Calculated properties

Bi2AsSeS (C2/m) by DFT-r2SCAN → atomic volume 27.7 Å3/atom